Computed values

r²SCAN run on monoclinic CuAgZn (space group C2/m, monoclinic) finished: mean Bader charge (Cu) = -0.04 e, mean Bader charge (Ag) = -0.21 e, mean Bader charge (Zn) = 0.25 e
r²SCAN run on triclinic BaTa2F12 (space group P1, triclinic) finished: mean Bader charge (Ba) = 1.80 e, mean Bader charge (Ta) = 3.28 e, mean Bader charge (F) = -0.70 e
r²SCAN run on orthorhombic Sc2CuB6 (space group Pbam, orthorhombic) finished: mean Bader charge (Sc) = 1.66 e, mean Bader charge (Cu) = 0.26 e, mean Bader charge (B) = -0.60 e
r²SCAN run on trigonal Sc6C2S (space group P-31m, trigonal) finished: mean Bader charge (Sc) = 1.08 e, mean Bader charge (C) = -2.37 e, mean Bader charge (S) = -1.76 e
r2SCAN+U+rVV10 run on monoclinic CsKMnCl4 (space group P21/m, monoclinic) finished: mean Bader charge (Cs) = 0.88 e, mean Bader charge (K) = 0.87 e, mean Bader charge (Mn) = 1.36 e, mean Bader charge (Cl) = -0.78 e
r²SCAN run on tetragonal Ca2Pt3AlSi4 (space group P-4m2, tetragonal) finished: mean Bader charge (Ca) = 1.41 e, mean Bader charge (Pt) = -1.97 e, mean Bader charge (Al) = 1.83 e, mean Bader charge (Si) = 0.31 e
r2SCAN+U run on KBaFeF6 (space group P312) finished: mean Bader charge (K) = 0.89 e, mean Bader charge (Ba) = 1.76 e, mean Bader charge (Fe) = 2.14 e, mean Bader charge (F) = -0.80 e
r²SCAN run on PdPt2Ga2 (space group R-3m) finished: mean Bader charge (Pd) = -0.21 e, mean Bader charge (Pt) = -0.71 e, mean Bader charge (Ga) = 0.81 e
r2SCAN+rVV10 run on rhombohedral RbBiPo2 (space group R-3m, rhombohedral) finished: mean Bader charge (Rb) = 0.75 e, mean Bader charge (Bi) = 0.70 e, mean Bader charge (Po) = -0.73 e
r²SCAN run on cubic La2MgAl (space group Fm-3m, cubic) finished: mean Bader charge (La) = 0.92 e, mean Bader charge (Mg) = -0.05 e, mean Bader charge (Al) = -1.78 e
r²SCAN run on rhombohedral BaPd2Ag (space group R-3m, rhombohedral) finished: mean Bader charge (Ba) = 1.31 e, mean Bader charge (Pd) = -0.54 e, mean Bader charge (Ag) = -0.23 e
r2SCAN+U+rVV10 run on tetragonal Cs3MnI5 (space group I4/mcm, tetragonal) finished: mean Bader charge (Cs) = 0.82 e, mean Bader charge (Mn) = 1.15 e, mean Bader charge (I) = -0.72 e
r2SCAN+rVV10 run on BaSnP (space group P4/nmm) finished: mean Bader charge (Ba) = 1.35 e, mean Bader charge (Sn) = 0.07 e, mean Bader charge (P) = -1.42 e
r²SCAN run on monoclinic lanthanum polyphosphate (space group Cc, monoclinic) finished: mean Bader charge (La) = 2.38 e, mean Bader charge (P) = 3.89 e, mean Bader charge (O) = -1.56 e
r2SCAN+rVV10 run on RbYNiS3 (space group P21/m) finished: mean Bader charge (Rb) = 0.83 e, mean Bader charge (Y) = 2.01 e, mean Bader charge (Ni) = 0.65 e, mean Bader charge (S) = -1.16 e
r²SCAN run on monoclinic La6Pt3Ge (space group P21/m, monoclinic) finished: mean Bader charge (La) = 1.32 e, mean Bader charge (Pt) = -2.01 e, mean Bader charge (Ge) = -1.88 e